First-principles data

With r²SCAN, we obtain for GeIr₃Y₄ (space group Amm2) a theoretical band gap Eg of 0.00 eV. With GW (G0W0 from HSE06), we obtain for Au₂GaInO₄ (space group P3̄m1) (start: HSE06) a theoretical band gap Eg of 1.53 eV. With HSE, we obtain for As₃Cd₂SbSi₂ (space group C2) a theoretical band gap Eg of 1.09 eV. Calculations on zinc-blende gallium nitride (space group F4̄3m) with DD-r²SCANH with spin-orbit coupling yield a theoretical band gap Eg of 3.43 eV. Experimentally, GaN (F-43m) has a band gap of 3.23 eV (cubic, 300 K). With HSE, we obtain for lithium antimonate (space group Pnna) a theoretical band gap Eg of 4.28 eV. With DD-r²SCANH with spin-orbit coupling, we obtain for AsCdP (space group I2₁2₁2₁) a theoretical band gap Eg of 1.24 eV. With DD-r²SCANH with spin-orbit coupling, we obtain for CsYZnTe3 (space group Cmcm) a theoretical band gap Eg of 2.35 eV. Calculations on KScO2 (space group R-3m) with an optimally tuned hybrid yield a theoretical band gap Eg of 6.33 eV. Calculations on ordered Mg₀.₂Cd₀.₈Te (space group I4̄m2) with HSEsol yield a theoretical band gap Eg of 1.80 eV. Calculations on Cd3BeTe4 (space group P-43m) with HSE yield a theoretical band gap Eg of 2.09 eV. Calculations on PtSiTa (space group Pnma) with r²SCAN yield a theoretical band gap Eg of 0.00 eV. With DD-r²SCANH with spin-orbit coupling, we obtain for Ag₂BInS₄ (space group I4̄) a theoretical band gap Eg of 2.44 eV. With r²SCAN, we obtain for Tb3Sb5O12 (space group I-43m) (remark: 4f levels left out) a theoretical band gap Eg of 3.62 eV. With r²SCAN, we obtain for In7AlP8 (space group F-43m) a theoretical band gap Eg of 1.32 eV. Calculations on Ba₄CaCu₂F₂₈V₄ (space group C2) with r²SCAN+U yield a theoretical band gap Eg of 0.57 eV. Calculations on zinc aluminum telluride (space group I4̄) with r²SCANh yield a theoretical band gap Eg of 2.67 eV.